DFT results

Crystal	Space group	Case	Theory	Remark	Result
CaOCl	C2/m	sheet, 1 layer	HSE06+D3	-	theoretical minimum direct band gap 5.482 eV; reciprocal of the direction-averaged inverse hole effective mass 1.632 m₀
Fe2RhPd	P4/mmm	Au substituting for Pd, 1 in 8	DFT (PBEsol)	-	substitutional energy 0.29 eV
SbTe5	#10	-	r2SCAN meta-GGA	-	DOS near EF (about ±0.4 eV) 0.415 states/eV per atom
AlZr2Mg	#123	neutral vacant zirconium site (Va_Zr), pure-element reservoirs, 36-atom supercell	optB88-vdW	doubtful: it includes the strain energy of another functional's geometry	defect formation energy 1.93 eV
PtRh3	#139	(100)-oriented surface, slab thickness = 5.7 Å	BEEF-vdW	-	DOS near EF (about ±0.2 eV) 1.717 states/eV per atom
ZnAg2La3	#123	-	vdW-DF2	doubtful: it includes the strain energy of another functional's geometry	formation energy from the elements -0.36 eV/atom
InVHf2	#123	tantalum dopant on a vanadium site (Ta_V), sublattice concentration 1/8	r2SCAN meta-GGA	-	DOS near EF (about ±0.4 eV) 1.015 states/eV per atom
CoZr2Hf	#36	-	DFT-LDA	-	DOS near EF (about ±0.4 eV) 1.215 states/eV per atom